DFT results

| Compound | Symmetry | System | Method | Remark | Result |
|---|---|---|---|---|---|
| C | Fd-3m, No. 227 | Sb(C), defect charge 0, electron spin 1/2, point symmetry close to C_3v | DD-PBE0 on HSE06 geometries | the cell is far too small for this state | net spin on all the C atoms 0.95 electrons; net spin on all the Sb atoms 0.05 electrons |
| 3C-SiC | F-43m | Ni on Si's site, 3C polytype, charge +1, spin 1/2, about C3v symmetry | PBEsol on HSE06 geometries | - | net spin on all the C atoms 0.51 electrons; net spin on all the Ni atoms 0.39 electrons; net spin on all the Si atoms 0.11 electrons |
| m-ZrO2 | - | C(O)-Sr(Zr) pair, defect charge -1, S = 1/2, O position (3 × Zr, d_avg = 2.09 Å), ~C1 point symmetry | DD-PBE0 on HSE06 geometries | - | net spin on all the C atoms 0.69 electrons; net spin on all the O atoms 0.22 electrons; net spin on all the Sr atoms 0.00 electrons; net spin on all the Zr atoms 0.09 electrons |
| HfO2 | Pca21 | C on O's site next to N on O's site, charge 0, spin 1/2, on the O site with 4 Hf at a mean 2.18 Å and the O site with 4 Hf at a mean 2.18 Å, about C1 symmetry | HSE06 | the electron may be partly the host's own | net spin on all the C atoms 0.55 electrons; net spin on all the Hf atoms 0.16 electrons; net spin on all the N atoms 0.16 electrons; net spin on all the O atoms 0.14 electrons |